- C9H9ClCuN5 (011) surface [No. 2], H-terminated, with half a layer of H and C beneath: r²SCAN+rVV10 perpendicular relaxation of the outermost hydrogen atoms away from the slab's central plane -0.01 Å
- aluminum tin oxide Al4SnO7 [No. 31], (210) surface plane, AlO3-terminated, with Al beneath: r2SCAN meta-GGA perpendicular relaxation of the outermost aluminum atoms away from the slab's central plane -0.67 Å
- Sr2SiS4 (011) surface [No. 11], SrS-terminated, with S beneath: r2SCAN meta-GGA perpendicular relaxation of the outermost sulfur atoms away from the slab's central plane -0.03 Å, perpendicular relaxation of the outermost strontium atoms away from the slab's central plane -0.44 Å
- vivianite (Fe3(PO4)2·8H2O), (20-1) surface plane, terminated by 2 H, with 2 O, 2 H, 2 O and P beneath: r²SCAN+U+rVV10 perpendicular relaxation of the outermost hydrogen atoms away from the slab's central plane 0.18 Å